According to GGA-PBEsol, V5Mo3 in P4/mmm, tetragonal (remark: without LO-TO splitting) has a highest phonon wavenumber at q = 0 (without LO–TO splitting) of 304 1/cm.
At the GGA-PBEsol level, AgBS2 in Cc, monoclinic (at 4 GPa) shows a mass per unit volume of 4.469 g/cm3, a mean nearest-neighbor separation of 1.955 Å and an average distance from the S site to its first coordination shell of 1.810 Å.
At the GGA-PBEsol level, Zn4InGaO7 in P63/mmc, hexagonal shows a mean atomic volume of 11.8 Å^3/atom.
According to GGA-PBEsol, Ba2SrWO6 in C2/m, monoclinic has an ε_∞ (isotropic average) of 4.503 and an orientationally averaged refractive index in the long-wavelength limit of 2.122.
At the HSE level, TaNbCu3Al3 in P4mm, tetragonal (-3% equibiaxial strain in (001)) shows a mean atomic volume of 14.3 Å^3/atom.
According to SevenNet-0 (machine-learned potential), Ta2PtAl3 in P3m1, trigonal (remark: doubtful: it relaxed to a cell whose proportions differ from the given one's by over 8%) has a mean atomic volume of 17.0 Å^3/atom.
According to MS-B86bl, BaCuInSi2 in I-4m2, tetragonal (cell parameters taken from BaCuAlSi2) has a calculated bandgap energy of 0.00 eV.
At the r²SCAN level, Mn3V2O8 in P-1 shows an electron effective mass m* of 2.67 mₑ.
At the LDA level, CaInAlCl4F2 in C2, monoclinic shows a hole eff. mass (directional harmonic avg.) of 2.372 mₑ and a ΔH_mix relative to CaInAlF6 (P312) and CaInAlCl6 (P312) of -17.51 meV per atom.
According to PET-OMat-S (machine-learned potential), fergusonite YNbO4 in C2/c, monoclinic has an energy per atom referenced to the I41/a structure of -2.39 meV per atom.
At the SevenNet-l3i5 (machine-learned potential) level, CdZnSi2SbP3 in P1, triclinic shows a Hill shear modulus of 25.83 GPa, a Young's modulus E in the Hill approximation of 68.31 GPa, a highest Gamma-point phonon wavenumber of the calculated cell of 421.8 1/cm, a ΔH_mix relative to CdZnSi2P4 (I-4) and CdZnSi2Sb4 (I-4) of 26.10 meV per atom, a Poisson's ratio ν_H in the Hill approximation of 0.322 and a polycrystalline longitudinal elastic wave velocity v_l of 4.887 km s⁻¹.
According to PET-OMAD-S (machine-learned potential), InGa2AlSbP3 in Pm, monoclinic has a formation energy of -0.29 eV atom⁻¹.